{"formula": "tetragonal CuBO2", "sg": "I-42d, No. 122", "xc": "HSE", "theoretical band gap [eV]": 2.90}
{"formula": "orthorhombic Sc2TiO5", "sg": "Pnma, No. 62", "xc": "HSE", "theoretical band gap [eV]": 4.91}
{"formula": "2H-SiC", "xc": "DD-RSH-CAM", "theoretical band gap [eV]": 3.44, "measured": "band gap 3.2 eV (2H)"}
{"formula": "tetragonal Ac6AsS5", "sg": "P4/mmm, No. 123", "xc": "r²SCAN", "theoretical band gap [eV]": 0.00}
{"formula": "monoclinic TiNb2MoO10", "sg": "P21/m, No. 11", "xc": "HSE", "theoretical band gap [eV]": 3.18}
{"formula": "tetragonal PbBi2V2MoO12", "sg": "P-4, No. 81", "xc": "HSE", "theoretical band gap [eV]": 2.91}
{"formula": "monoclinic AuTh2Nb3O12", "sg": "C2/c, No. 15", "xc": "r²SCAN", "theoretical band gap [eV]": 2.19}
{"formula": "trigonal LiAsTeO6", "sg": "P-31c, No. 163", "xc": "r²SCAN+rVV10", "theoretical band gap [eV]": 3.47}